Calculated properties

formula	case	theory	result
solid Zn2(S2CNEt2)4	molecular crystal, space group P21/c, 2 formula units per primitive cell	rev-vdW-DF2	mean Zn-S bond length 2.380 Å; shortest intermolecular C-H contact 2.59 Å; shortest intermolecular S-H contact 2.83 Å; shortest intermolecular C-C contact 3.41 Å; shortest intermolecular Zn-C contact 3.99 Å
solid Zn2(C9H18NS2)4 (C9H18NS2 has SMILES CCCCN(CCCC)C(=S)[S-])	molecular solid, space group P21/c, 4 f.u. per primitive cell, ordered approximation to the disordered crystal	rev-vdW-DF2	mean Zn-S bond length 2.375 Å; shortest intermolecular S-H contact 2.60 Å; shortest intermolecular H-H contact 2.13 Å; shortest intermolecular C-H contact 2.74 Å; shortest intermolecular Zn-C contact 4.13 Å